DFT results

- alpha-aluminum oxide (space group R-3c, No. 167): MS2 formation energy -3.16 eV per atom; vs expt.: formation enthalpy -399.09 kcal/mol (corundum (α), 298 K)
- CsCl-type CsI (space group Pm-3m), on the r2SCAN+rVV10 structure: r2SCAN (remark: of the electrons alone, at long wavelengths) refractive index 1.79, birefringence 0.000; vs expt.: refractive index 1.8 (at 589 nm)
- trirutile nickel tantalate: revPBE+D3 (remark: D3 may have made this false) longitudinal speed of sound 6.08 km/s, transverse speed of sound 3.17 km/s, Debye temperature 457 K
- KAg2SbS4 (space group I-42m), on the r2SCAN+rVV10 structure: HISS computed band gap 1.79 eV